DFT results

tetragonal As₂BaCu₂ (space group P4/nmm, #129)
functional: PET-OMat-S (machine-learned potential)
average volume per atom: 20 Å³/atom

tetragonal CaS₂Sn (space group P4/mmm, #123), under biaxial strain of -1.5% in the (001) plane
functional: DFT (r2SCAN)
energy difference ΔE with respect to the unstrained lattice: 5.372 meV atom⁻¹
mean in-plane stress (negative in compression): -2.508 GPa